| crystal | case | functional | remark | result |
|---|---|---|---|---|
| initially bare Cu(100), after adsorbing 15.8 F per nm² | 1.01 nm² cell | rev-vdW-DF2//r2SCAN+rVV10 | a rebuilt layer, which a real surface needn't reach; r2SCAN+rVV10 missed its lab check on level shifts | work function 6.75 eV; work function change upon surface modification 1.99 eV |
| β-Si₃N₄(0001) with 6.0 NH₂/nm² and 6.0 NH/nm² | gain peak (mostly the C-H stretch of CH3 bonded to N) in the infrared difference spectrum (after less before, reacting groups only, field normal to the surface, 20 cm-1 line width) of the step N-Hf(NH2)(NEtMe)2* + NH3 → N-Hf(NH2)2(NEtMe)* + HNEtMe (earlier: Hf(NEtMe)4 binds at N-H and loses NEtMe as HNEtMe, then NH3 replaces the grafted group's NEtMe with NH2, releasing HNEtMe), 1.5 nm² cell | r2SCAN+rVV10 | such values missed their lab check in r2SCAN+rVV10; the product may have lower forms | harm. freq. 2960 1/cm |
| wz-AlN:B,Y with 4.17% B and 4.17% Y as percentages of all cation sites | stress-free, one quasi-random Al44B2Y2N48 cell, lowest unconstrained path found for polarization reversal in 48 formula units | HSE06 on r2SCAN+rVV10 geometries | not checked against measurements | ferroelectric switching barrier 72.3 meV per formula unit |
| Hf₀.₅Zr₀.₅O₂ (Pca2₁) | (011) film at -3% biaxial strain, one quasi-random Hf16Zr16O64 cell, uniform polarization reversal through the tetragonal structure | DFT (PBEsol) | the same calculation in r2SCAN+rVV10 missed its lab check; real films switch at far lower fields | theoretical intrinsic coercivity from the steepest slope of the polarization-reversal path, forward 11.8 MV/cm; intrinsic coercive field from the maximum slope of the switching path, backward 13.0 MV/cm |